{"compound": "tetragonal Sc2RhIn8", "space_group": "P4/mmm", "method": "r2SCAN meta-GGA", "unscreened plasma energy of free electrons [eV]": 4.60, "least unscreened plasma energy over polarisations [eV]": 3.50, "lowest plasmon [eV]": 12.33, "plasmonic quality −ε1/ε2 at 633 nm": 0.19, "sunlight absorbed by an opaque piece [%]": 36, "daylight through a 10 nm film [%]": 17}